First-principles data

formula; space group; functional; ΔE_f [eV/atom]
tetragonal CaF4Mg; I41/a; r2SCAN; -3.98
rhombohedral InLu3Se6; R-3; PBEsol; -1.43
Ca2MgSb2; Pnma; r2SCAN; -1.07
AcNi; Cmcm; r2SCAN; -0.19
rhombohedral Cd2KP3Zn2; R-3m; r2SCAN; -0.36
PdGeP; P213; r2SCAN; -0.20
KBaPt2; Pmmn; PBE; -0.46
trigonal B2K3Nb3O12; P31m; r2SCAN+rVV10; -2.79
hexagonal Ba3Po2ScSe3; P63/mcm; r2SCAN+rVV10; -1.98
monoclinic Cs2CuHS2; C2/m; r2SCAN+rVV10; -0.92
NaYIn2Br6; P21/c; r2SCAN; -1.53
Ba2PdAg; Amm2; r2SCAN; -0.42
hexagonal PbSe2Ta; P-6m2; PBE; -0.66
hexagonal AlInO3; P63/mmc; r2SCAN; -2.55
BaCuAs; P63/mmc; r2SCAN; -0.91
orthorhombic CeIrSb; Pnma; r2SCAN; -0.99